Fe4AlSi3(100) (space group P4/mmm), Fe2AlSi-terminated, with Fe2Si2 beneath and, on the other side, Fe2Si2-terminated, with Fe2AlSi beneath
functional: r²SCAN
mean surface excess energy per unit area: 2.42 J/m²
azimuthally averaged mean surface stress (tensile > 0): 3.7 N/m

SrZn2AlGe(001) (space group Imm2), terminated by half a layer of Sr, with Ge beneath and, on the other side, terminated by half a layer of Sr, with Zn beneath
functional: r²SCAN
mean surface excess energy per unit area: 1.18 J/m²
azimuthally averaged mean surface stress (tensile > 0): 1.0 N/m

Zr6CuBi2(11-20) (space group P-62m), Zr-terminated, with 2 Zr beneath and, on the other side, terminated by 2 Zr, with CuBi2 beneath
functional: r²SCAN
mean surface excess energy per unit area: 1.45 J/m²
azimuthally averaged mean surface stress (tensile > 0): 0.8 N/m

CdIn2SnAs4(001) (space group I-42m), terminated by half a layer of As, with CdSn beneath and, on the other side, terminated by half a layer of As, with 2 In beneath
functional: r²SCAN+rVV10
mean surface excess energy per unit area: 0.84 J/m²
azimuthally averaged mean surface stress (tensile > 0): 1.0 N/m

Cu2Al2TeSe3(110) (space group C2), Cu-terminated, with Se beneath and, on the other side, Se-terminated, with Al beneath
functional: r²SCAN
mean surface excess energy per unit area: 0.47 J/m²
azimuthally averaged mean surface stress (tensile > 0): -0.3 N/m

B13C2(10-11) (space group R-3m), B-terminated, with C beneath and, on the other side, C-terminated, with 2 B beneath
functional: r²SCAN
mean surface excess energy per unit area: 3.21 J/m²
azimuthally averaged mean surface stress (tensile > 0): -1.5 N/m

LaAgSb2(001) (space group P4/nmm), terminated by 2 Sb, with La beneath and, on the other side, La-terminated, with Sb beneath
functional: r²SCAN+rVV10
mean surface excess energy per unit area: 1.26 J/m²
azimuthally averaged mean surface stress (tensile > 0): -0.2 N/m

V6GaSi(100) (space group Pm-3), V2Ga-terminated, with V beneath and, on the other side, V-terminated, with V2Si beneath
functional: r²SCAN
mean surface excess energy per unit area: 2.39 J/m²
azimuthally averaged mean surface stress (tensile > 0): 2.4 N/m

AgAlSeS(110) (space group Cc), S-terminated, with Al beneath and, on the other side, Ag-terminated, with Se and Ag beneath
functional: r²SCAN
mean surface excess energy per unit area: 0.47 J/m²
filled surface-state position with respect to the VB maximum: 0.21 eV
azimuthally averaged mean surface stress (tensile > 0): -0.1 N/m

Ba3Nb16O23(100) (space group Cmmm), Nb7O8-terminated, with Nb7O8 beneath and, on the other side, Ba3Nb2O7-terminated, with Nb7O8 beneath
functional: r²SCAN
mean surface excess energy per unit area: 1.26 J/m²
azimuthally averaged mean surface stress (tensile > 0): 2.6 N/m

Heusler YPd2Sn(100), terminated by 2 Pd, with YSn beneath and, on the other side, YSn-terminated, with 2 Pd beneath
functional: r²SCAN
mean surface excess energy per unit area: 1.26 J/m²
azimuthally averaged mean surface stress (tensile > 0): 1.4 N/m

SrPd2Cu3(0001) (space group P6/mmm), terminated by 3 Cu, with SrPd2 beneath and, on the other side, SrPd2-terminated, with 3 Cu beneath
functional: r²SCAN
mean surface excess energy per unit area: 1.33 J/m²
azimuthally averaged mean surface stress (tensile > 0): 1.4 N/m

double perovskite Ba2NiMoO6(100) (space group Fm-3m), NiMoO4-terminated, with O beneath and, on the other side, O-terminated, with 2 Ba beneath
functional: r²SCAN+U
mean surface excess energy per unit area: 1.18 J/m²
filled surface-state position with respect to the VB maximum: 1.11 eV
azimuthally averaged mean surface stress (tensile > 0): 2.0 N/m

La4Au3Ge(001) (space group Pmm2), La-terminated, with Ge beneath and, on the other side, La-terminated, with Au beneath
functional: r²SCAN
mean surface excess energy per unit area: 0.73 J/m²
azimuthally averaged mean surface stress (tensile > 0): 1.3 N/m

Zn2Sn2SbP3 (space group C2), (001) surface, ending in half a plane of Sb over Zn
functional: r²SCAN+rVV10
mean surface excess energy per unit area: 0.82 J/m²
E_CBM − ESS (lowest unoccupied surface state): 0.46 eV
azimuthally averaged mean surface stress (tensile > 0): 2.1 N/m

ScVP (space group P4/nmm), (101) surface, ending in half a plane of Sc over Sc and, on the other side, ending in half a plane of Sc over V
functional: r²SCAN
mean surface excess energy per unit area: 2.35 J/m²
azimuthally averaged mean surface stress (tensile > 0): 0.8 N/m